{"formula": "bare TiN(100)", "case": "reaction [C4H9S]* + GaCl3 → Cl* + [C4H9S]GaCl2 at a full inhibitor layer of butanethiol (bound by BuSH → C4H9S* + ½ H2; 5.6 per nm²), less one molecule per cell,, 1.78 nm² cell, gas at 10 Pa", "xc": "transition-state theory on rev-vdW-DF2//r2SCAN+rVV10", "remark": "not checked against measurements; in the adsorbed product the ligand only bridges to the surface; the reference layer relaxed to a lower form; with estimated vibrations", "Ea for desorption of the gaseous product (Arrhenius, 250 °C) [eV]": 0.91, "base-10 logarithm of the product desorption rate constant in s⁻¹ at 250 °C": 10.9}